hybrid DFT (HSE06) run on MgO in Fm-3m, Au on Mg's site, charge -1 finished: isotropic on-site force constant of Au = 6.7 eV/Å²
DFT (r2SCAN) run on zincblende gallium arsenide, Au_Ga, charge -2 finished: isotropic on-site force constant of Au = 6.1 eV/Å²
hybrid DFT (HSE06) run on zincblende indium phosphide, Au_In, neutral, 2 unpaired electrons (remark: from a small supercell, whose images affect the defect strongly) finished: on-site spring constant k_min of gold in the most compliant direction = 4.0 eV/Å², Au self-force constant in the principal direction of intermediate stiffness = 4.0 eV/Å², largest eigenvalue of the on-site force-constant matrix of Au = 6.5 eV/Å²
hybrid DFT (HSE06) run on 4H-SiC in P63mc, Au on Si's site, 4H polytype, hexagonal (h) Si site, neutral, 3 unpaired electrons (remark: from a small supercell, whose images affect the defect strongly) finished: on-site spring constant k_min of gold in the most compliant direction = 12.9 eV/Å², Au self-force constant in the principal direction of intermediate stiffness = 13.4 eV/Å², largest eigenvalue of the on-site force-constant matrix of Au = 13.4 eV/Å²
hybrid DFT (HSE06) run on rutile tin dioxide, Au_Sn, charge +1 finished: on-site spring constant k_min of gold in the most compliant direction = 41.8 eV/Å², Au self-force constant in the principal direction of intermediate stiffness = 44.4 eV/Å², largest eigenvalue of the on-site force-constant matrix of Au = 56.6 eV/Å²
DFT (PBEsol) run on B4 zinc oxide, Au_Zn, charge -1, Au relaxed off the site finished: on-site spring constant k_min of gold in the most compliant direction = 4.6 eV/Å², Au self-force constant in the principal direction of intermediate stiffness = 7.7 eV/Å², largest eigenvalue of the on-site force-constant matrix of Au = 23.2 eV/Å²
DFT (r2SCAN) run on hexagonal gallium nitride, Au_Ga, charge +1, 3 unpaired electrons finished: on-site spring constant k_min of gold in the most compliant direction = 8.4 eV/Å², Au self-force constant in the principal direction of intermediate stiffness = 8.4 eV/Å², largest eigenvalue of the on-site force-constant matrix of Au = 9.3 eV/Å²